Task: estimate the HSE06 result for ordered ZnSe0.75Te0.25 (space group P3m1, #156).
Answer: calculated smallest direct gap 1.526 eV

Q: What does PBEsol give for Zn6SeTe5 (space group P3m1, #156) (-1% axial strain in the [1-100] direction)?
A: The calculated smallest direct gap is 0.637 eV.